Calculated properties

compound, space group, system, functional, remark, result
CeTiGe, "I4/mmm, no. 139", -, DFT-PBEsol, -, density of states within about 0.2 eV of the Fermi level 2.811 states/eV per atom; spin polarisation near the Fermi level 40.98 %; largest spin moment on one atom 0.572 μB
(001)-oriented BaNiSn surface, "P213, no. 198", 10.3 Å thick, DFT-r2SCAN, -, density of states within about 0.2 eV of the Fermi level 0.576 states/eV per atom
(110)-oriented HfTiMoCu surface, "P4mm, no. 99", 9.1 Å thick, DFT (LDA), -, density of states within about 0.2 eV of the Fermi level 1.005 states/eV per atom
(11-20)-oriented CoNi2Cu surface, "R-3m, no. 166", 4.9 Å thick, PBEsol+SOC, -, "density of states within about 0.2 eV of the Fermi level 1.193 states/eV per atom; largest spin moment on one atom 1.907 μB; largest orbital moment on one atom, in size 0.084 μB"
BaGa2Si2, Cmcm, "(110) surface, 11.9 Å film", DFT (LDA), doubtful, density of states within about 0.2 eV of the Fermi level 0.316 states/eV per atom
Ca2PdAu, -, "(010) film, about 9 Å thick (on the ordered crystal's own axes), with Cu for the outermost Au", DFT-HSE06, doubtful, density of states within about 0.2 eV of the Fermi level 0.375 states/eV per atom
(100)-oriented Pd2Au2Bi surface, "P4/mbm, no. 127", 3.6 Å thick, DFT-PBEsol, doubtful, density of states within about 0.2 eV of the Fermi level 0.460 states/eV per atom
(100)-oriented YNiCuSi2 surface, "I-4m2, no. 119", 5.9 Å thick, r²SCAN+rVV10, -, density of states within about 0.2 eV of the Fermi level 0.615 states/eV per atom
(100)-oriented SrAg5In surface, "I-4m2, no. 119", 7.2 Å thick, r²SCAN+D4, -, density of states within about 0.2 eV of the Fermi level 0.333 states/eV per atom
HfZr2Ga2, "P4/mbm, no. 127", -, r²SCAN+SOC, -, density of states within about 0.2 eV of the Fermi level 1.078 states/eV per atom
(001)-oriented NiAuSn4 surface, "P21/c, no. 14", 6.6 Å thick, DFT-HSE06, -, density of states within about 0.2 eV of the Fermi level 0.443 states/eV per atom
(010)-oriented Y3Sn7 surface, "Cmmm, no. 65", 13.1 Å thick, DFT (LDA), -, density of states within about 0.2 eV of the Fermi level 0.647 states/eV per atom
Hf2ZrIn3, "Cmmm, no. 65", -, DFT-PBEsol, -, density of states within about 0.2 eV of the Fermi level 0.651 states/eV per atom; shear modulus (Hill average) 56.56 GPa; Young's modulus (Hill average) 144.2 GPa; Poisson's ratio (Hill average) 0.275; longitudinal speed of sound in a polycrystal 4.174 km/s; transverse speed of sound in a polycrystal 2.325 km/s
(100)-oriented TiMn2Ga3 surface, "Cmmm, no. 65", 5.7 Å thick, DFT-r2SCAN, doubtful, density of states within about 0.2 eV of the Fermi level 0.654 states/eV per atom; spin polarisation near the Fermi level -19.93 %; largest spin moment on one atom 4.061 μB
(001)-oriented Sc6Ru5Sn surface, "Immm, no. 71", 6.8 Å thick, HSEsol, -, density of states within about 0.2 eV of the Fermi level 0.702 states/eV per atom
Pt2Ni3Sn4, P3m1, "(11-20) surface, 8.3 Å film", vdW-DF3-opt2, -, density of states within about 0.2 eV of the Fermi level 0.628 states/eV per atom
BaMg3La2, "P4/mmm, no. 123", -, DFT-PBEsol, -, density of states within about 0.2 eV of the Fermi level 0.926 states/eV per atom; shear modulus (Hill average) 17.53 GPa; Young's modulus (Hill average) 43.57 GPa; elastic constant C11 38.33 GPa; elastic constant C12 21.76 GPa; elastic constant C13 23.74 GPa
(10-10)-oriented Mg3Ru2PtSn3 surface, "P-62m, no. 189", 6.5 Å thick, r²SCAN+SOC, doubtful, density of states within about 0.2 eV of the Fermi level 0.610 states/eV per atom
TaRhCoZn, "F-43m, no. 216", -, optPBE-vdW, -, density of states within about 0.2 eV of the Fermi level 0.724 states/eV per atom; mean Fermi velocity 2.648 10⁵ m/s; spin polarisation near the Fermi level 22.30 %; largest spin moment on one atom 0.521 μB
Pd6Ge2S, P-62m, -, DFT-PBEsol, -, density of states within about 0.2 eV of the Fermi level 0.329 states/eV per atom
(001)-oriented Hf2Ir surface, "I4/mmm, no. 139", 15.6 Å thick, DFT-r2SCAN, -, density of states within about 0.2 eV of the Fermi level 0.706 states/eV per atom
(100)-oriented RhNi surface, "I41/amd, no. 141", 3.6 Å thick, DFT-r2SCAN, -, density of states within about 0.2 eV of the Fermi level 1.220 states/eV per atom; spin polarisation near the Fermi level -53.58 %; largest spin moment on one atom 1.056 μB
ZrAgAl, -, "(100) film, about 11 Å thick, with Cu for the outermost Ag", DFT-HSE06, -, density of states within about 0.2 eV of the Fermi level 0.535 states/eV per atom
CoSn4, "Ccce, no. 68", -, DFT-HSE06, -, density of states within about 0.2 eV of the Fermi level 0.311 states/eV per atom
Cr2Co, I4/mmm, "(001) surface, 11.1 Å film", optB88-vdW, -, density of states within about 0.2 eV of the Fermi level 1.093 states/eV per atom
Rh2In2Sn, -, "slab cut parallel to the (10-10) plane, thickness: approx. 8 Å, indexing: ordered cell", SOGGA, -, density of states within about 0.2 eV of the Fermi level 0.545 states/eV per atom
(11-20)-oriented AuSnBi surface, "P3m1, no. 156", 10.5 Å thick, DFT-PBEsol, -, density of states within about 0.2 eV of the Fermi level 0.442 states/eV per atom
(010)-oriented AgCuAu2Sn2 surface, "Cmme, no. 67", 13.3 Å thick, DFT-PBEsol, -, density of states within about 0.2 eV of the Fermi level 0.421 states/eV per atom
(110)-oriented VCrRuGa surface, "F-43m, no. 216", 8.4 Å thick, DFT-r2SCAN, doubtful, density of states within about 0.2 eV of the Fermi level 0.572 states/eV per atom; spin polarisation near the Fermi level 1.09 %; largest spin moment on one atom 3.589 μB
RhCoP, P4/nmm, "(100) surface, 14.0 Å film", DFT-PBEsol, -, density of states within about 0.2 eV of the Fermi level 0.907 states/eV per atom
(010)-oriented Mo3GeSi5 surface, "Imm2, no. 44", 19.3 Å thick, DFT-HSE06, -, density of states within about 0.2 eV of the Fermi level 0.213 states/eV per atom
Zr2Co2Sn, -, "slab cut parallel to the (100) plane, thickness: approx. 11 Å, indexing: ordered cell", DFT-r2SCAN, -, density of states within about 0.2 eV of the Fermi level 0.674 states/eV per atom